DFT results

crystal  system  theory  remark  ΔE of reaction with adsorbates at infinite separation [eV]
surface reaction cyclo[CCCHCH(O)CHCH](a) → CCHCH(O)CHCHC(a) on the Ru(10-15) facet  -  r²SCAN+rVV10//rev-vdW-DF2  not checked against measurements  -0.15
the reaction NH3* → NH2* + H* on Mo(110) precovered with 5.3 Cl per nm²  1.12 nm² cell  rev-vdW-DF2  not checked against measurements  -0.57